Computed values

rock-salt LiF (element: Li, temperature: 800, vacancies: 0) was studied in PET-MAD, by classical dynamics (remark: an upper limit), where its log10 of the Li tracer diffusivity (or its upper bound) at 800 K in the defect-free crystal from universal MLIP molecular dynamics equals -8.11 cm²/s and its universal-MLIP MD log₁₀(σ) for Li ion conduction in the defect-free lattice at T = 800 K (value or upper bound) equals -2.99 S/cm.